| formula | space group | case | method | remark | result |
|---|---|---|---|---|---|
| triclinic Sr5Mo2N7 | P-1, No. 2 | substitutional O impurity at the N site, 2i Wyckoff site with reduced coordinates (0.47, 0.35, 0.42) | r²SCAN with HSE06 band edges | further charges may be stable | number of singly occupied orbitals in the +1 charge state 0.00; number of singly occupied orbitals in the 0 charge state 1 |
| B-type Sc2O3 | - | substitutional N impurity at the O site, 2a position with (x, y, z) = (0, 0, 0) | r²SCAN with HSE06 band edges | further charges may be stable | number of singly occupied orbitals in the +3 charge state 2; number of singly occupied orbitals in the +2 charge state 1; number of singly occupied orbitals in the 0 charge state 1; number of singly occupied orbitals in the -1 charge state 0.00 |
| triclinic In2O(PO4) | P-1, No. 2 | substitutional N impurity at the O site, 2i Wyckoff site with reduced coordinates (0.21, 0.18, 0.71) | r²SCAN with HSE06 band edges | - | number of singly occupied orbitals in the +1 charge state 0.00; number of singly occupied orbitals in the 0 charge state 1; number of singly occupied orbitals in the -1 charge state 0.00 |
| double perovskite Ba2YSbO6 | - | substitutional N impurity at the O site | r²SCAN with HSE06 band edges | - | number of singly occupied orbitals in the +1 charge state 2; number of singly occupied orbitals in the 0 charge state 1; number of singly occupied orbitals in the -1 charge state 0.00 |
| InAlTe3 | Cc | Te on In's site | r²SCAN+rVV10 with HSE06 band edges | further charges may be stable | number of singly occupied orbitals in the +1 charge state 0.00; number of singly occupied orbitals in the 0 charge state 1; number of singly occupied orbitals in the -1 charge state 0.00; number of singly occupied orbitals in the -2 charge state 1; number of singly occupied orbitals in the -3 charge state 0.00 |
| orthorhombic CuScSb2S5 | Cmc21, No. 36 | substitutional Mg impurity at the Sc site | r²SCAN+rVV10 with HSE06 band edges | further charges may be stable | number of singly occupied orbitals in the 0 charge state 1; number of singly occupied orbitals in the -1 charge state 0.00 |
| monoclinic Ge(SO3)2 | P21/c, No. 14 | substitutional Ga impurity at the Ge site | r²SCAN with HSE06 band edges | further charges may be stable | number of singly occupied orbitals in the +2 charge state 1; number of singly occupied orbitals in the 0 charge state 1; number of singly occupied orbitals in the -1 charge state 0.00 |
| tetragonal K2Na4Be2O5 | P42/mnm, No. 136 | H interstitial | r²SCAN with HSE06 band edges | - | number of singly occupied orbitals in the +1 charge state 0.00; number of singly occupied orbitals in the 0 charge state 1; number of singly occupied orbitals in the -1 charge state 0.00 |
| cubic BaSr3F8 | Pm-3m, No. 221 | vacancy on the Sr sublattice | r²SCAN with HSE06 band edges | further charges may be stable | number of singly occupied orbitals in the -1 charge state 1; number of singly occupied orbitals in the -2 charge state 0.00 |
| chalcopyrite CdSiSb2 | - | Sb on the Cd site | r²SCAN+rVV10 with HSE06 band edges | further charges may be stable | number of singly occupied orbitals in the +2 charge state 1; number of singly occupied orbitals in the +1 charge state 0.00; number of singly occupied orbitals in the -1 charge state 0.00 |
| hexagonal Y3CuGeSe7 | P63, No. 173 | substitutional Mg impurity at the Y site | r²SCAN with HSE06 band edges | further charges may be stable | number of singly occupied orbitals in the 0 charge state 1; number of singly occupied orbitals in the -1 charge state 0.00 |
| beta-Ge3N4 | - | substitutional Si impurity at the N site, Wyckoff site 6h, x = 0.33, y = 0.3, z = 0.25 | r²SCAN with HSE06 band edges | - | number of singly occupied orbitals in the +2 charge state 1; number of singly occupied orbitals in the +1 charge state 0.00; number of singly occupied orbitals in the 0 charge state 1; number of singly occupied orbitals in the -1 charge state 0.00 |